First-principles data

According to LDA, C₃Si [Pmma] (under biaxial strain of +1.5% in the (001) plane) has a volume of 8 Å³ per atom. According to evGW0@PBEsol, Pb₂ZnS₂Se [Cmc2₁] has a calculated band gap of 1.4 eV.